DFT results

CdMg₃ (P6₃/mmc)
functional: phonons alone in r2SCAN, at 300 K
mean free path of conduction electrons at room temperature with the r2SCAN meta-GGA: 22.8 nm